PBEsol (partly with r²SCAN force constants) + T-matrix and Boltzmann transport gives Ir incorporated on the Si sublattice in zinc blende Ge0.5Si0.5 (ordered model, q = +1, n_def = 1×10²⁰ cm⁻³, T = 300 K, BTE-RTA without phonon-carrier scattering) (remark: the same calculation in r2SCAN missed its lab check on dopants that give free carriers; from a small supercell, whose images affect the defect strongly; the real, disordered material conducts heat much less well) a phonon frequency at 50% cumulative lattice thermal conductivity of 1.3 THz and a mean free path below which phonons carry 50% of the heat of 210 nm.
TASK on r²SCAN geometries predicts that 4H-SiC (P63mc) with Tl on 6.25% of the C sites (3.0×10²¹ cm⁻³) (periodic array of neutral dopants, site beside 4 Si (hexagonal), at the undoped r2SCAN lattice, site symmetry 3m, no spin-orbit coupling) (remark: not checked against measurements; the structure may be peculiar to so small a cell; another form is close in energy, and other methods may prefer it) has a calculated mean energy of the Tl p level in the gap above the valence band edge of 2.18 eV, a calculated bottom of the Tl p level in the gap, above the valence band edge of 1.50 eV, a calculated upper edge of the Tl p gap level relative to the VBM of 2.89 eV, a filling fraction of the gap level with Tl p character of 81 % and a share on Tl of the Tl p level in the gap of 33 %.
G0W0@ωB97X-D3(BJ)//ωB97X-D3(BJ) gives gaseous BF3(thf) (name: trifluoro(tetrahydrofuran)boron) (remark: not checked against measurements) an EB of occupied level 16 (numbered from the HOMO, degenerate levels grouped) of 21.0 eV, an EB of occupied level 17 (numbered from the HOMO, degenerate levels grouped) of 21.3 eV, an EB of occupied level 18 (numbered from the HOMO, degenerate levels grouped) of 25.1 eV, an EB of occupied level 19 (numbered from the HOMO, degenerate levels grouped) of 26.4 eV, an EB of occupied level 20 (numbered from the HOMO, degenerate levels grouped) of 33.7 eV and an EB of occupied level 21 (numbered from the HOMO, degenerate levels grouped) of 36.3 eV.
HSE06 ΔSCF on r²SCAN+rVV10 geometries predicts that a Cl atom (in Cl2OS; bonded to S; Cl-S 2.06 Å) of reacted SOCl2 (turned into CH3Cl2OS (with CH3 from the slab, on Si)) on α-cristobalite SiO2(101) surface with 2.4 OSi(CH3)3 and 2.4 OH groups per nm² (at a coverage of 0.61/nm²) (remark: not checked against measurements; one of several forms of this termination; other products may be lower; less sure, as electrons probably drifted into a level that the hole pulls down) has a Cl 2p3/2 binding energy shift relative to Cl bonded to S in gas-phase SOCl2 of -1.43 eV.
DD-r²SCAN gives Tc incorporated on the Ti sublattice in rutile TiO2 (N↑ − N↓ equivalent to 3 μB at q = -2 and 4 μB at q = -3) (remark: depends on the cell's size; from an extrapolated curve; such barriers missed their lab check, and real ones can be far lower) a ΔEb for e⁻ capture (Marcus), initial charge state -2 of 0.01 eV.
PBEsol (partly with r²SCAN force constants) + T-matrix and Boltzmann transport predicts that substitutional Se in diamond cubic Si (electrically neutral, 1x10^20 defects/cc) (remark: the same calculation in r2SCAN missed its lab check; rough, as its electronic state depends on the k-points; the force constants are rough; sensitive to a small gap between the defect's levels) has an average phonon-defect scattering rate at 1 THz due to the mass difference only of 0.12 ns⁻¹, an average phonon-defect scattering rate at 1.5 THz due to the mass difference only of 0.77 ns⁻¹, an average phonon-defect scattering rate at 2 THz due to the mass difference only of 3.8 ns⁻¹, an average phonon-defect scattering rate at 3 THz due to the mass difference only of 100 ns⁻¹, an average phonon-defect scattering rate at 4 THz due to the mass difference only of 53 ns⁻¹ and an average phonon-defect scattering rate at 6 THz due to the mass difference only of 36 ns⁻¹.
r²SCAN+rVV10 gives a bilayer of PtSSe (S-Pt-Se from the bottom) midway between AbC AbC and AbC BcA stacking (anion positions in capital letters, lowest atomic plane first) (remark: not checked against measurements) a ΔE_stack vs. AbC AbC of 32.76 meV per unit cell, a vdW gap d_vdW (atomic plane to atomic plane) of 3.126 Å and a potential step ΔV (upper minus lower vacuum) of 1278.0 mV.
optB88-vdW//rev-vdW-DF2 gives the elementary step CHC* + * → CH* + C* on Ir(100) (remark: the same calculation in rev-vdW-DF2 missed its lab check) a forward barrier Ea,fwd, referenced to the adsorbed reactant of 1.40 eV.